We ran r2SCAN on r2SCAN+rVV10 geometries on a surface Al atom (bonded to 3 N; 1.8 Å below the adsorbate-free surface's top heavy atom; one of 2 alike) beside intact adsorbed aniline on AlN(0001) with 3/4 ML of F (1 ML = one per top-layer Al atom) (adsorbed at an areal density of 1.00/nm²) (remark: the slab has an unscreened polarization field; a bond of the surface opens) and found that its ground-state Bader charge of Al is 2.37 e and its Bader charge of Al with the core hole (hole charge included) is 2.45 e.